Computed values

compound  symmetry  system  method  remark  result
initially clean W(110) after adsorption of 14.2 O atoms per nm²  -  removal of one surface atom as WO2(g), 0.85 nm² cell  r2SCAN+rVV10  not checked against measurements; an upper bound  ΔE_removal at the most favorable site found, with any ligands drawn from the surface 10.09 eV
amorphous Ga-Zn mixed oxide with a molar Ga-to-Zn ratio of 1:1  -  O atom (bonded to 2 Ga and 1 Zn; 2.49 Å from the defect) at interstitial H (charge -1; as H on metal; nearest metals Zn at 1.6 Å, Ga at 2.2 Å, Ga at 2.4 Å, Ga at 2.9 Å and Ga at 3.0 Å)  LAK on r2SCAN geometries  such values missed their lab check; a learned potential made the glass; usually not the lowest form at this charge  ¹⁷O QCC (C_Q) 4.75 MHz
free-standing ZrO2 slab (parent phase: tetragonal P42/nmc, orientation: (112), cation layers: 8)  -  indexed on a 3.6 × 3.6 × 5.2 Å cell, with 1 H2O taken up on each face per 37 Å² cell  r2SCAN+rVV10  not checked against measurements; it may have no barrier to the lower form; sensitive to the arrangement of H; only metastable; the k-mesh can miss a band edge  ionisation energy (mean of both faces) 7.29 eV; mean electron affinity of the two faces 2.83 eV; theoretical band gap Eg (counting any surface states) 4.46 eV
zinc oxide  No. 186  Cu_i at the (10-10) IDB*, charge +1  r2SCAN meta-GGA  not checked against measurements  segregation energy at the lowest-energy site in the fault (negative = bound) -0.867 eV
gaseous SeF  -  name: selenium monofluoride  B2GP-PLYP-D3(BJ)//ωB97X-D3(BJ)  not checked against measurements  vertical ionization potential 9.83 eV; adiabatic IE 9.75 eV; VEA 2.03 eV; anion vertical electron detachment energy (VEDE) 2.28 eV
a shorted capacitor of polar (Pca21) Hf0.5Zr0.5O2 (001) between B-ended ZrB2(0001) electrodes  -  8 cation planes thick, ordered alloy, AlB2-type ZrB2 strained to fit the film, abrupt single-domain model, polarization counted from cubic fluorite, at the interface that the polarization points toward  r2SCAN+rVV10  not checked against measurements; the film reconstructed here  number of contacts per unit area between film O and electrode B atoms 7.6 per nm²; shortest O(film)–B(electrode) distance 1.54 angstrom; mean interfacial bond length between film O and electrode B 1.57 angstrom; number of contacts per unit area between film Hf and electrode B atoms 17.7 per nm²; shortest Hf(film)–B(electrode) distance 2.41 angstrom; mean interfacial bond length between film Hf and electrode B 2.67 angstrom
GaN(0001), with three Cl for every four top Ga atoms  -  etch step *GaCl + HCl(g) → *GaCl-Cl + H (on 1 N) (HCl splitting its H-Cl bond), at a site where one N atom starts bonded to Ga at 1.93, Ga at 1.94, Ga at 1.95, Ga at 1.98 Å, 1.05 nm² cell  RPBE//r2SCAN+rVV10  not checked against measurements; a higher saddle may lie on the way; a lower path may exist; the polar slab has an unscreened field; the saddle covers only a later part of the step  forward activation barrier starting from the adsorbed reactant 2.98 eV; transition-state energy relative to the separated reactants 3.03 eV; maximum energy climb along the reaction path, from any state to a later one 3.03 eV
amorphous MoO3 with 4.1 OH/nm² (model of the native oxide on Mo)  -  reaction C6H6N* + H* → aniline at a full inhibitor layer of aniline (bound by aniline + OH* → C6H6N* + H2O; 2.7 per nm²), 1.46 nm² cell  transition-state theory on r2SCAN+rVV10  this method missed its lab check on layers' densities and losses; a structure isn't fully relaxed; from a constrained structure, not a true saddle; one patch of a glass that a learned potential made; the loss may only thin the layer; with estimated vibrations  log10 of the net rate per site in s⁻¹ at 150 °C, for this reaction in the absence of competing ones 5.3; log10 of the net rate per site in s⁻¹ at 250 °C, for this reaction in the absence of competing ones 6.9; log10 of the net rate per site in s⁻¹ at 350 °C, for this reaction in the absence of competing ones 8.0; log10 of the net rate per site in s⁻¹ at 450 °C, for this reaction in the absence of competing ones 8.7
the reaction cyclo[C(O)CCHCH2CCHCHCH2]* + O* → cyclo[C(O)CCHCHCCHCHCH2]* + OH* on Rh(211)  -  -  optB88-vdW//rev-vdW-DF2  not checked against measurements  surface reaction energy ΔE, each adsorbate in its own cell -0.32 eV
amorphous phase of In-Ga-Zn-O with 1:4:1 cation stoichiometry  -  O atom (bonded to 1 In, 1 Ga and 2 Zn; 3.78 Å from the defect) at interstitial H (charge -1; as a hydroxyl; nearest metals Ga at 2.4 Å, Zn at 2.6 Å, In at 2.8 Å, In at 2.9 Å and Ga at 3.2 Å)  LAK on r2SCAN geometries  such values missed their lab check; a learned potential made the glass; metals trap two of the electrons, and in HSE06 such forms are almost never as stable as charge +1  ¹⁷O QCC (C_Q) -1.35 MHz
an extra Al atom in densified amorphous SiO2  -  charge 0, mean over cells' lowest sites  DD-PBE0 on r2SCAN geometries  not checked against measurements; the glass is a bond-switching model  solution energy relative to a free aluminum atom -1.50 eV
amorphous In-Zn mixed oxide with a molar In-to-Zn ratio of 1:3  -  O atom (bonded to 4 Zn; 2.72 Å from the defect) at interstitial H (charge -1; as H on metal; nearest metals Zn at 1.7 Å, Zn at 1.7 Å, Zn at 2.6 Å, Zn at 2.6 Å and Zn at 2.7 Å)  r2SCAN meta-GGA  such values missed their lab check; a learned potential made the glass; usually not the lowest form at this charge; the sign means little, as η is near 1  ¹⁷O QCC (C_Q) -2.33 MHz; quadrupole asymmetry parameter η 0.96
diamond-cubic Ge  Fd-3m  Y on Ge's site, at the measured lattice, charge +1, atom: Y with 10 Ge at 2.69 to 3.65 Å, part of the defect  r2SCAN meta-GGA  -  QTAIM atomic charge of Y in the ground state 1.60 e
unsupported 8-cation-layer (001) slab cleaved from ferroelectric o-Hf0.5Zr0.5O2 (Pca21)  -  polar axis c, Hf and Zr in alternate planes, with 1 × (F⁻ added on the positive face and O replaced by F on the negative face) per 26 Å² cell  r2SCAN+rVV10  not checked against measurements; rough, as the bare film leaves this phase  E(modified film + released H2O) − E(bare film + consumed HF), per pair of charges added to the faces -2.477 eV
single-silanol-terminated (101) surface of α-cristobalite SiO2 with a hydroxyl density of 4.9 nm⁻²  -  etch step (*O)3Si(NH2) + HF(g) + H2O(g) → (*O)2SiF(NH2) + *OH + H2O(g) (HF breaking the Si-O back bond, with H2O as the proton's relay), 1.63 nm² cell  HSE06-D3(BJ)//r2SCAN+rVV10  not checked against measurements  energy change on co-adsorbing the two unreacted molecules (negative means bound) -1.27 eV; ΔE (separated reactants → separated products) 0.30 eV; energy of the separated products relative to the separated reactants for the best site found -0.36 eV; reaction energy ΔEr (free reactants to adsorbed products, desorption excluded) -0.18 eV
palladium monosilicide  No. 62  off-center substitutional O at the Pd site  LAK + defect scattering theory  not checked against measurements  isotropic average of the dilute-limit defect resistivity per at.% 25.7 μΩ cm per at.%
polar orthorhombic (Pca21) HfO2 with Sc on 6.25% of the cation sites, compensating vacancies on 1.56% of the O sites and uncompensated vacancies on 1.56% of the O sites  -  stress-free, one quasi-random Hf30Sc2O62 cell, uniform polarization reversal with the polar and spacer layers swapping roles  r2SCAN+rVV10  not checked against measurements  ΔE(reversed − initial), same dopant site occupancy 10.6 meV per formula unit; c-axis spontaneous polarization, half the polarization change on switching 53.9 μC/cm2
gas-phase dissociative electron attachment e⁻ + Sn(NEtMe)2 → Sn(NEtMe) + NEtMe⁻  -  -  B2GP-PLYP-D3(BJ)//ωB97X-D3(BJ)  not checked against measurements  0 K thermochemical threshold energy 2.03 eV
half-monolayer (2×1) phase of O in triply coordinated sites on Mo(110)  -  N atom (bonded to 2 C and Zr; one of 2 alike) of intact adsorbed Zr(NMe2)4, coverage 0.89 per nm²  r2SCAN ΔSCF on r2SCAN+rVV10 geometries  not checked against measurements; partly dissociated, with a bond stretched by over 18%; the hole is probably overscreened in this small cell  N 1s CLS vs. N bonded to 2 C and Zr in gaseous tetrakis(dimethylamido)zirconium(IV), aligned to the vacuum level by adding the adsorbate-free slab's work function 0.23 eV; final-state (screening) part of the N 1s shift (relative to N bonded to 2 C and Zr in gaseous Zr(NMe2)4, after adding the adsorbate-free surface's work function) -1.44 eV
clean α-Al2O3(1-102)  -  surface O atom (bonded to 4 Al; 0.9 Å below the surface's top heavy atom; one of 10 alike)  r2SCAN on r2SCAN+rVV10 geometries  -  Q_Bader of O (ground state) -1.68 e; Bader charge on core-ionised O, counting the hole's positive charge -0.97 e
non-polar orthorhombic (Pbcn) HfO2 with Ce on 12.5% of the cation sites, with the dopants filling adjacent cation planes in turn, normal to the polar phase's c axis  -  stress-free, Hf28Ce4O64 cell  DFT (PBEsol)  not checked against measurements  energy relative to the polar orthorhombic Pca2_1 phase 61.0 meV per formula unit
non-crystalline InGaZnO4  -  O atom (bonded to 2 In, 1 Ga and 1 Zn; 2.80 Å from the defect) at interstitial H (charge -1; as H on metal; nearest metals In at 1.9 Å, In at 1.9 Å, Ga at 2.8 Å, Ga at 2.8 Å and Zn at 3.2 Å)  r2SCAN meta-GGA  not checked against measurements; a learned potential made the glass; usually not the lowest form at this charge; includes a lasting rearrangement of the glass; without the cell's charged background, about 0.2 eV higher per unit of positive charge; with the core hole its sign may differ  initial-state ΔBE(O 1s) vs. the O mean in the defect-free film 0.16 eV; defect-induced initial-state shift in the O 1s binding energy of the same atom -0.22 eV
the gas-phase dissociative ionization e⁻ + mmp → CH3OCH2C(O)CH3⁺ + CH3 + 2 e⁻  -  parent molecule: 1-methoxy-2-methyl-2-propoxyl radical  B2GP-PLYP-D3(BJ)//ωB97X-D3(BJ)  not checked against measurements  0 K thermochemical threshold energy 8.99 eV
zincblende boron phosphide  -  substitutional As on the B site, charge +2, no free-carrier scattering, 1e20 defects/cm³  HSE06 (partly with r2SCAN force constants) + T-matrix and Boltzmann transport  the same calculation in r2SCAN missed its lab check on dopants that give free carriers; from a small supercell, whose images affect the defect strongly  lattice thermal conductivity reduction at 300 K 66 %; additional thermal resistivity at 300 K 3.6 m K/kW